First-principles data

B3 aluminum phosphide, Li_Al center; DD-RSH-CAM (remark: a charge may not be stable); zero phonon line (electron capture at charge -1) 1.45 eV; relaxation energy (electron capture at charge -1) 0.34 eV; mean phonon energy (electron capture at charge -1) 42 meV; lower bound on the Huang Rhys factor (electron capture at charge -1) 8.2; classical barrier to nonradiative capture (electron capture at charge -1) 0.88 eV; emission peak if radiative (electron capture at charge -1) 1.10 eV